First-principles data

* ZnRu2V (P4/mmm, No. 123), at a pressure of 12 GPa: HSE06 volume 12.6 Å³ per atom
* SnSi7 (R3m): SevenNet-0 (machine-learned potential) volume 21.8 Å³ per atom
* Cu2ScY (P4/mmm, No. 123): PBEsol resistivity times mean free path, ρλ (mean over directions) 11.26 10⁻¹⁶ Ω m², resistivity times mean free path, ρλ (in the basal plane) 10.39 10⁻¹⁶ Ω m², resistivity times mean free path, ρλ (along c) 13.55 10⁻¹⁶ Ω m², Poisson's ratio (Hill average) 0.316, longitudinal speed of sound in a polycrystal 4.764 km/s, transverse speed of sound in a polycrystal 2.472 km/s
* CuCa2O2I (R-3m, No. 166): PBEsol calculated band gap 2.41 eV